{"formula": "InPt₆W", "sg": "P4/mmm", "case": "neutral In-on-Pt antisite defect (next to 4 In and 8 Pt), 32-atom cell", "xc": "SG4", "density of electronic states g(E) within roughly 0.4 eV on either side of the Fermi level [states/eV per atom]": 0.672}
{"formula": "Ga₂MoTi₃", "sg": "P4/mmm", "xc": "PBEsol", "density of electronic states g(E) within roughly 0.4 eV on either side of the Fermi level [states/eV per atom]": 0.709}
{"formula": "CoHf₆P₂", "sg": "P31m", "case": "Mo-on-Hf substitution (14-fold site), 1 in 18", "xc": "r²SCAN+SOC", "density of electronic states g(E) within roughly 0.4 eV on either side of the Fermi level [states/eV per atom]": 0.627}
{"formula": "Cu₂Pd", "sg": "I4/mmm", "case": "neutral missing Cu atom, 27-atom cell", "xc": "r²SCAN+SOC", "density of electronic states g(E) within roughly 0.4 eV on either side of the Fermi level [states/eV per atom]": 0.330}
{"formula": "SnAl₂Zr₅", "sg": "Fmmm", "xc": "r²SCAN+SOC", "density of electronic states g(E) within roughly 0.4 eV on either side of the Fermi level [states/eV per atom]": 1.105}
{"formula": "ZnHf₄C₂Sb", "sg": "P-6m2", "case": "neutral missing Hf atom (site 2 of 2), 32-atom cell", "xc": "SG4", "density of electronic states g(E) within roughly 0.4 eV on either side of the Fermi level [states/eV per atom]": 0.465}
{"formula": "Sr4Ga3Ge", "sg": "Pmm2", "xc": "r2SCAN", "density of electronic states g(E) within roughly 0.4 eV on either side of the Fermi level [states/eV per atom]": 0.604}
{"formula": "Cr4AuGaC2", "sg": "P-6m2", "case": "B substituting for C, 1 in 8", "xc": "PBEsol", "remark": "doubtful: the cells may be in different spin or electronic states, so their differences needn't come from the stated change", "density of electronic states g(E) within roughly 0.4 eV on either side of the Fermi level [states/eV per atom]": 0.956}
{"formula": "ZrHfCN", "sg": "P4mm", "case": "neutral missing N atom (next to 2 Hf and 4 Zr), 48-atom cell", "xc": "HSEsol", "density of electronic states g(E) within roughly 0.4 eV on either side of the Fermi level [states/eV per atom]": 0.185}
{"formula": "Al₃Pt₂", "sg": "P-3m1", "case": "Ta-on-Al substitution (6-fold site), 1 in 18", "xc": "AM05", "density of electronic states g(E) within roughly 0.4 eV on either side of the Fermi level [states/eV per atom]": 0.246}
{"formula": "Ga₃Ni₅", "sg": "Cmmm", "case": "Al-on-Ga substitution (next to 4 Ga and 8 Ni), 1 in 12", "xc": "HSE06", "density of electronic states g(E) within roughly 0.4 eV on either side of the Fermi level [states/eV per atom]": 0.310}
{"formula": "titanium monosilicide", "sg": "Cmmm", "case": "neutral missing Ti atom, 32-atom cell", "xc": "N12-SX", "density of electronic states g(E) within roughly 0.4 eV on either side of the Fermi level [states/eV per atom]": 0.405}
{"formula": "ZrHf₄C₄", "sg": "I4/m", "case": "Si-on-C substitution, 1 in 16", "xc": "PBEsol", "density of electronic states g(E) within roughly 0.4 eV on either side of the Fermi level [states/eV per atom]": 0.293}
{"formula": "Hf₆Sc₉As₂N₁₀", "sg": "Cm", "case": "close pair", "xc": "HSE06", "density of electronic states g(E) within roughly 0.4 eV on either side of the Fermi level [states/eV per atom]": 0.265}
{"formula": "Zn₅NbZr₄", "sg": "P4/mmm", "case": "neutral missing Zn atom (site 1 of 3), 40-atom cell", "xc": "r2SCAN", "density of electronic states g(E) within roughly 0.4 eV on either side of the Fermi level [states/eV per atom]": 0.644}
{"formula": "GaIr₄Y₄", "sg": "C2/m", "case": "neutral interstitial Ir, 27-atom cell", "xc": "optB88-vdW", "density of electronic states g(E) within roughly 0.4 eV on either side of the Fermi level [states/eV per atom]": 0.573}
{"formula": "LaCa₃Sr₂Te₆", "sg": "C2/m", "case": "K-on-Sr substitution, 1 in 6", "xc": "vdW-DF2", "density of electronic states g(E) within roughly 0.4 eV on either side of the Fermi level [states/eV per atom]": 0.451}
{"formula": "AuPdLa₂Mg₄", "sg": "Amm2", "case": "Pt-on-Au substitution, 1 in 4", "xc": "AM05", "density of electronic states g(E) within roughly 0.4 eV on either side of the Fermi level [states/eV per atom]": 0.616}
{"formula": "NiCoRu₆Mo₄", "sg": "Cm", "xc": "r2SCAN", "density of electronic states g(E) within roughly 0.4 eV on either side of the Fermi level [states/eV per atom]": 0.984, "ΔE_mix vs. P3m1 Mo₂Ru₃Ni and P3m1 Mo₂Ru₃Co [meV/atom]": 12.95}
{"formula": "SnZn₈Au₆", "sg": "R-3", "case": "neutral missing Zn atom (11-fold site), 30-atom cell", "xc": "PBEsol", "density of electronic states g(E) within roughly 0.4 eV on either side of the Fermi level [states/eV per atom]": 0.302}
{"formula": "NbHfCN", "sg": "P3m1", "case": "Mo-on-Hf substitution (next to 6 N), 12.5% Mo", "xc": "SOGGA", "density of electronic states g(E) within roughly 0.4 eV on either side of the Fermi level [states/eV per atom]": 0.339}
{"formula": "Ti₄Zr₃As₄", "sg": "Immm", "xc": "optB88-vdW", "density of electronic states g(E) within roughly 0.4 eV on either side of the Fermi level [states/eV per atom]": 0.708}
{"formula": "NbRhCo4", "sg": "F-43m", "case": "Fe substituting for Co, 1 in 16", "xc": "r2SCAN", "density of electronic states g(E) within roughly 0.4 eV on either side of the Fermi level [states/eV per atom]": 0.939, "spin polarization P close to the Fermi level [%]": -56.32, "total magnetic moment per cell [μB]": 29.37, "maximum site-projected spin moment [μB]": 2.865}
{"formula": "SnGaAg₄", "sg": "C2/m", "case": "neutral B at an interstitial site, 24-atom cell", "xc": "optPBE-vdW", "density of electronic states g(E) within roughly 0.4 eV on either side of the Fermi level [states/eV per atom]": 0.302}
{"formula": "In₄SnMgS₈", "sg": "R3m", "xc": "HSE06", "density of electronic states g(E) within roughly 0.4 eV on either side of the Fermi level [states/eV per atom]": 0.117}
{"formula": "Ga₃InNAs₃", "sg": "Pm", "case": "neutral missing In atom, 32-atom cell", "xc": "PBEsol", "density of electronic states g(E) within roughly 0.4 eV on either side of the Fermi level [states/eV per atom]": 0.242}
{"formula": "VTiO₄", "sg": "I4₁md", "xc": "LDA", "density of electronic states g(E) within roughly 0.4 eV on either side of the Fermi level [states/eV per atom]": 0.377, "spin polarization P close to the Fermi level [%]": 56.95, "maximum site-projected spin moment [μB]": 0.910}
{"formula": "GaZnCu₆", "sg": "P-6m2", "xc": "v2-sregTM", "density of electronic states g(E) within roughly 0.4 eV on either side of the Fermi level [states/eV per atom]": 0.292}
{"formula": "AlLa₄SbSeS", "sg": "P-1", "xc": "HSE12s", "density of electronic states g(E) within roughly 0.4 eV on either side of the Fermi level [states/eV per atom]": 0.401}
{"formula": "CeMg₂Si₂", "sg": "P4/mmm", "xc": "HISS", "density of electronic states g(E) within roughly 0.4 eV on either side of the Fermi level [states/eV per atom]": 0.263, "spin polarization P close to the Fermi level [%]": -2.08, "maximum site-projected spin moment [μB]": 0.979}
{"formula": "In₂Au₃Pd", "sg": "C2/m", "xc": "PBEsol", "density of electronic states g(E) within roughly 0.4 eV on either side of the Fermi level [states/eV per atom]": 0.314}
{"formula": "Cu₄Ni₄Sr₃", "sg": "I-42m", "case": "Cd-on-Cu substitution, 1 in 12", "xc": "PBEsol", "density of electronic states g(E) within roughly 0.4 eV on either side of the Fermi level [states/eV per atom]": 0.495}